Q: What does RPBE give for Zn in bcc Mo at the Σ = 3 symmetric tilt boundary, GB plane (112), rotation axis [1-10] (one solute atom per 0.73 nm²) (remark: the same calculation in r2SCAN missed its lab check)?
A: The ΔE_seg for the most stable segregation site, bulk Mo substitutional reference (negative = attractive) is -0.16 eV.

Q: What does GGA-PBEsol give for HfO2:Mg (Pca2₁, 3.12% cation-site substitution, 1.56% of O sites vacant for charge balance) ((111) film at 0% biaxial strain, one quasi-random Hf31MgO63 cell, single domain, axis 1 the long one and 3 along the polarization as counted from fluorite) (remark: not checked against measurements)?
A: The e33 piezoelectric coefficient is -1.22 C/m², the e31 piezoelectric coefficient is -1.44 C/m², the e32 piezoelectric coefficient is -1.36 C/m², the e15 piezoelectric coefficient is -0.23 C/m² and the e24 piezoelectric coefficient is 0.64 C/m².

Task: estimate the HSE result for O interstitial in 10:1:1 (In:Ga:Zn) amorphous In-Ga-Zn oxide (mean over 5 sites with 3 In around the defect's anion, Fermi level at the conduction band minimum, against ½O2) (remark: a learned potential made the glass; not checked against measurements, and a related check on crystals missed).
Answer: formation energy in charge state -2 0.09 eV

Task: estimate the r2SCAN on r2SCAN+rVV10 geometries result for a Si atom (in C3H9Si; bonded to 3 C, and to N of the surface) of the adsorbed product of the step N-H* + SiMe3(NMe2) → N-SiMe3* + HNMe2 on NH2- and H-passivated Si(100)-2×1 (one of each per dimer, NH2 lining one side of the row and H the other) (coverage 0.85 per nm²) (remark: the product may have lower forms).
Answer: Si Bader charge (ground state) 2.88 e, final-state partial charge on Si from Bader analysis, including the charge of the core hole 2.19 e and number of electrons gained by the adsorbate on core-hole formation from Bader analysis, which overestimates the charge transfer 0.31

Q: What does r2SCAN ΔSCF on r2SCAN+rVV10 geometries give for a C atom (in C3H6O; bonded to O and 2 C, and to O of the surface) of reacted acetone (inserted into a surface Si-O bond) on SiO2 (amorphous, dried, strained and exposed Si, free OH: 1.4/nm²) (coverage 0.69 per nm²) (remark: not checked against measurements; one small patch, and a learned potential made the glass; the surface is metastable, as it has a lower form; other products may be lower)?
A: The core-level C 1s binding-energy shift (relative to C bonded to O and 2 C in gaseous acetone) is 0.40 eV, the initial-state part of the C 1s shift (relative to C bonded to O and 2 C in gaseous acetone) is 1.71 eV and the final-state (screening) part of the C 1s shift (relative to C bonded to O and 2 C in gaseous acetone) is -1.31 eV.

Q: What does HSE give for In on the Si site (In(Si)) in Si2CN4 (space group Aea2) (remark: the carriers may be the host's own; a charge may not be stable; the host's gap may be too narrow; not checked against measurements)?
A: The (-1/-3) charge transition level above the VBM is 5.29 eV and the (-1/-3) charge transition level below the CBM is 0.52 eV.

Q: What does r2SCAN+rVV10 give for one K atom on free-standing monolayer 1T-PtSe2 with one Pt vacancy (at the transition state for passing through) (remark: the highest hop lies on one face, not in the crossing)?
A: The sheet deformation energy is 1.73 eV.

Q: What does r2SCAN+rVV10 give for bis(ethylcyclopentadienyl)ruthenium adsorbed on a full inhibitor layer of aniline (bound by aniline + OH* → C6H6N* + H2O; 4.2 per nm²), less one molecule per cell, on a-HfO2 with an OH site density of 6.7 sites/nm² (1.19 nm² cell) (remark: not checked against measurements; one patch of a glass that a learned potential made)?
A: The molecular adsorption energy (negative if bound) is -0.79 eV.

Q: What does PBEsol on HSE06 geometries give for F on O's site in α-quartz GeO2 (space group P3121) (charge 0, spin 1/2, about C1 symmetry, nucleus: O with 2 Ge at 1.73 to 1.74 Å, 4.14 Å from the atom with the most spin) (remark: this charge is never the stable one)?
A: The isotropic hyperfine parameter a for ¹⁷O is -6.91 MHz, the electron–nuclear dipolar coupling constant T for ¹⁷O (A∥ = A_iso + 2T) is -1.43 MHz, the ¹⁷O NQCC is -6.96 MHz and the Voronoi atomic spin population ρ is 0.009 electrons.

Task: estimate the r²SCAN result for an O atom (bonded to 1 In, 1 Ga and 2 Zn; 2.46 Å from the defect) at an O vacancy holding one H (charge +1; as H on metal; the missing O was bonded to 3 Ga and 1 Zn; nearest metals Ga at 1.8 Å, Ga at 2.2 Å, Ga at 2.3 Å, Zn at 2.3 Å and Ga at 2.9 Å) in amorphous phase of In-Ga-Zn-O with 1:3:2 cation stoichiometry (remark: such values missed their lab check; a learned potential made the glass; the sign means little, as η is near 1).
Answer: ¹⁷O quadrupolar coupling constant C_Q -1.95 MHz and EFG asymmetry parameter η 1

Task: estimate the r2SCAN-D4//PBE0-D3(BJ) result for the gas-phase reaction Ru(dmap)3 → Ru(dmap)2 + dmap (dmap: 1-dimethylamino-2-propoxo) (remark: not checked against measurements; a ground state's spin is unsure).
Answer: BDE_298 250.9 kJ/mol

Task: estimate the r2SCAN+rVV10 result for a vertical heterostructure of bottom MoS2 (AbA), middle WS2 (BcB) and top MoS2 (CbC) monolayers (sites lettered from the bottom, anions in capitals, strained to a common lattice) (remark: not checked against measurements).
Answer: distance between neighboring atomic planes at the interface of layers 1 and 2 from the bottom 3.116 angstrom and distance between neighboring atomic planes at the interface of layers 2 and 3 from the bottom 3.126 angstrom

Task: estimate the ωB97M-V//ωB97X-D3(BJ) result for the Ru(CO)⁺ + F dissociation pathway of isolated RuF(CO)⁺ (remark: not checked against measurements; a ground state's spin is unsure).
Answer: dissociation energy at 0 K 3.15 eV

Task: estimate the PBE0-D3(BJ)//ωB97X-D3(BJ) result for the reaction RuI(CO)3(g) → RuI(CO)2(g) + CO(g) (remark: not checked against measurements).
Answer: dissociation energy at 0 K 1.43 eV

Task: estimate the r²SCAN result for an O atom (bonded to 1 In, 1 Ga and 1 Zn; 3.80 Å from the defect) at an O vacancy holding two H (charge +2; as one H on metal and a hydroxyl; the missing O was bonded to 2 In and 2 Zn; nearest metals Zn at 1.9 Å, Zn at 2.0 Å, In at 2.3 Å, In at 2.7 Å and Ga at 3.5 Å) in low-density a-InGaZnO4 (ρ = 5.24 g/cm³) (remark: not checked against measurements; a learned potential made the glass; without the cell's charged background, about 0.2 eV higher per unit of positive charge; with the core hole its sign may differ).
Answer: initial-state O 1s core-level binding energy shift relative to the O average in the defect-free film 0.03 eV and change in the atom's initial-state O 1s binding energy on introducing the defect 0.00 eV

Task: estimate the r2SCAN+rVV10 result for the (10-10)-plane 180° domain wall of wz-AlN (the zigzag inversion boundary IDB*, at +5% biaxial strain across the polar axis) (remark: not checked against measurements).
Answer: DW energy 196 mJ/m², domain-wall migration barrier per unit area 298.5 mJ/m², threshold field for barrier-free displacement of the whole domain wall at 0 K 18 MV/cm and polarization change across the domain wall 222.1 μC cm⁻²

Q: What does PBE0-D3(BJ)/SMD//B3LYP-D4 give for the aqueous cleavage of the Si-H bond of Si(GeH3)3-H (a cluster model of SiGe) by water (3 further explicit waters, in pure water, associative path) (remark: this method missed its lab check)?
A: The ΔG of the reactant complex vs. separated reactants (25 °C) is 20.5 kJ/mol, the Gibbs free energy of the intermediate (adduct) relative to the separated reactants at 25 °C is 112.4 kJ/mol, the Gibbs energy ΔG of the second TS (silicon–hydrogen bond cleavage and 2 hydrogen transfers) relative to the separate reactants at 25 °C is 130.5 kJ/mol and the Gibbs free energy of the product complex relative to the separated reactants at 25 °C is -19.6 kJ/mol.

Task: estimate the rev-vdW-DF2//r2SCAN+rVV10 result for the reaction MoOCl4 → MoCl4* + O* on Ru(0001), with a quarter layer of O in hcp hollows (2×2) (1.01 nm² cell) (remark: not checked against measurements).
Answer: energy of the adsorbed products relative to the separated reactants -2.58 eV

Task: estimate the HSE06 (relaxed in HSE06) result for an O vacancy holding two H in amorphous In-Ga-Zn oxide (In:Ga:Zn = 5:1:6) (remark: a learned potential made the glass; not checked against measurements; a larger cell would probably lower r2SCAN's barrier at some sites).
Answer: standard deviation σ among sites of the smallest one-hop energy barrier for converting two metal-bonded hydrogen atoms into one metal-bonded hydrogen atom and a hydroxyl at charge 0 0.22 eV and site-to-site spread (1σ) in the lowest elementary-step reaction barrier from two metal-coordinated H to H2 at charge 0 0.19 eV

Q: What does HISS give for missing O atom near the interface of amorphous SiO2 with amorphous InGaZnO4 (2.2 Å into the amorphous InGaZnO4 from interface 2, at a site bonded to 1 Ga + 2 Zn, Fermi level at the VBM of amorphous InGaZnO4, against O2 molecules) (remark: one site in one model; not checked against measurements)?
A: The defect formation energy in charge state +1 is 1.39 eV and the defect formation energy in charge state 0 is 4.12 eV.

Task: estimate the r2SCAN with HSE06 band edges result for Br on N's site in Ta3N5 (space group Cmcm) (on the 8f site with 3 Ta neighbours at a mean 2.01 Å) (remark: a further charge may be stable).
Answer: maximum stable charge state 2 e and lowest thermodynamically stable charge state 0.00 e

Task: estimate the scalar-relativistic ωB97M-V result for a pair of neutral Fe and Re atoms in vacuum (lowest electronic state found, relative to the separate atoms) (remark: not checked against measurements; lacks spin-orbit coupling, which matters here).
Answer: potential energy of interaction with the atoms 1.6 Å apart 4.839 eV, potential energy of interaction with the atoms 1.8 Å apart 2.428 eV and potential energy of interaction with the atoms 2 Å apart 0.709 eV

Q: What does HSE06 on r2SCAN+rVV10 geometries give for Zn/V co-substituted wurtzite AlN with cation-site fractions of 4.17% Zn and 2.08% V (stress-free, one quasi-random Al45Zn2VN48 cell, lowest unconstrained path found for polarization reversal in 48 formula units)?
A: The calculated bandgap energy (at the transition state) is 2.54 eV.

Task: estimate the rev-vdW-DF2//r2SCAN+rVV10 result for trichloro(cyclopentadienyl)hafnium adsorbed on a full inhibitor layer of acetic acid (bound by AcOH + NH2* → C2H3O2* + NH3; 4.3 per nm²) on amorphous Si3N4 with 4.3 NH2 and 4.3 NH per 100 Å² of surface (1.16 nm² cell) (remark: not checked against measurements; one patch of a glass that a learned potential made; the slab has a lower form).
Answer: molecular adsorption energy (negative if bound) -0.72 eV